Calculated properties

With SevenNet-0 (machine-learned potential), we obtain for the point defect V(La)^× in LaMn2BSi2 (#123) (24-atom host supercell, chemical potentials taken from the elemental phases) a formation energy E_f of 3.8 eV.
Calculations on the point defect H(i)^× in ZrTa2C3 (#15) (36-atom host supercell, chemical potentials taken from the elemental phases) with HSE06 hybrid DFT (remark: doubtful: it includes the strain energy of another functional's geometry) yield a formation energy E_f of 1.7 eV.
Calculations on the point defect Ta(Ni)^× in TaRhNi4 (#216) (24-atom host supercell, chemical potentials taken from the elemental phases) with r2SCAN meta-GGA yield a formation energy E_f of 0.3 eV.
With OFR2, we obtain for the point defect Al(Se)^× (site 1 of 4) in GaAl4Se7 (#31) (24-atom host supercell, chemical potentials taken from the elemental phases) (remark: doubtful: it includes the strain energy of another functional's geometry) a formation energy E_f of 1.7 eV.
Calculations on the point defect Ni(Ga)^× in NiZnGa (#131) (24-atom host supercell, chemical potentials taken from the elemental phases) with DFT (PBEsol) yield a formation energy E_f of 1.0 eV.
Calculations on the point defect Y(Sc)^× in YScZn6 (#123) (32-atom host supercell, chemical potentials taken from the elemental phases) with DFT (PBEsol) yield a formation energy E_f of 0.0 eV.
With PET-OMAD-S (machine-learned potential), we obtain for the point defect V(In)^× (4-fold site) in SnGeIn4Se8 (#160) (28-atom host supercell, chemical potentials taken from the elemental phases) a formation energy E_f of 0.5 eV.
With r2SCAN meta-GGA, we obtain for a neutral In-on-As antisite (site 3 of 3) in In4Ga2As3Sb3 (P1) (36-atom cell, from the pure elements) (remark: doubtful) a formation energy E_f of 2.1 eV.
Calculations on the point defect V(Si)^× in Pd5SnSi (#123) (28-atom host supercell, chemical potentials taken from the elemental phases) with r2SCAN+rVV10 yield a formation energy E_f of 4.0 eV.
With DFT (PBEsol), we obtain for the point defect V(Cd)^× (site 6 of 6) in CdS (#1) (cadmium-rich, 36 atoms/cell) a formation energy E_f of 4.1 eV.
With r2SCAN meta-GGA, we obtain for the point defect V(Fe)^× in LiFePb2O6 (#146) (40-atom host supercell, chemical potentials taken from the elemental phases) (remark: doubtful: the cell may not be fully relaxed) a formation energy E_f of 4.8 eV.
With PET-OMat-S (machine-learned potential), we obtain for the point defect C(i)^× in TiCoAl4 (#38) (36-atom host supercell, chemical potentials taken from the elemental phases) a formation energy E_f of 1.1 eV.
Calculations on the point defect Cu(P)^× (7-fold site) in Ca3Mg2Cu2P4 (#164) (33-atom host supercell, chemical potentials taken from the elemental phases) with SevenNet-0 (machine-learned potential) yield a formation energy E_f of 2.8 eV.
With r2SCAN+SOC, we obtain for the point defect Vac(Sn)^× in V6AlSn (#200) (32-atom host supercell, chemical potentials taken from the elemental phases) a formation energy E_f of 3.7 eV.
Calculations on the point defect Be(i)^× in Sr2BeP2 (#36) (30-atom host supercell, chemical potentials taken from the elemental phases) with HSE06 hybrid DFT (remark: doubtful: it includes the strain energy of another functional's geometry) yield a formation energy E_f of 1.5 eV.
With SevenNet-l3i5 (machine-learned potential), we obtain for the point defect V(Ba)^× in BaSr2Ca4 (#156) (28-atom host supercell, chemical potentials taken from the elemental phases) a formation energy E_f of 0.3 eV.
With DFT-LDA, we obtain for a neutral Bi-on-In antisite in RbInBiH (R3m) (32-atom cell, from the pure elements) (remark: doubtful: it includes the strain energy of another functional's geometry) a formation energy E_f of 1.0 eV.
Calculations on the point defect Si(Co)^× in HfCoSi (#129) (24-atom host supercell, chemical potentials taken from the elemental phases) with TM (remark: doubtful: it includes the strain energy of another functional's geometry) yield a formation energy E_f of 0.6 eV.
With DFT (PBEsol), we obtain for the point defect V(As)^× in MgRuAs (#62) (24-atom host supercell, chemical potentials taken from the elemental phases) a formation energy E_f of 2.9 eV.
With DFT (PBEsol), we obtain for the point defect Vac(V)^× (next to 4 Mo and 4 V) in V3Mo (#225) (vanadium-rich, 32 atoms/cell) a formation energy E_f of 2.9 eV.
Calculations on a neutral In-on-Te antisite in AgIn3Sb2Te2 (P-4m2) (32-atom cell, from the pure elements) with DFT-LDA (remark: doubtful: it includes the strain energy of another functional's geometry) yield a formation energy E_f of 1.7 eV.
Calculations on the point defect Ir(Rh)^× in Ir3Rh (#123) (iridium-rich, 32 atoms/cell) with r2SCAN meta-GGA yield a formation energy E_f of 0.0 eV.
Calculations on the point defect V(N)^× (site 2 of 4) in GaAl5N4P2 (#156) (36-atom host supercell, chemical potentials taken from the elemental phases) with PET-OMat-S (machine-learned potential) yield a formation energy E_f of 4.7 eV.
With TM, we obtain for the point defect Rh(i)^× in half-Heusler HfRhAs (24-atom host supercell, chemical potentials taken from the elemental phases) a formation energy E_f of 1.5 eV.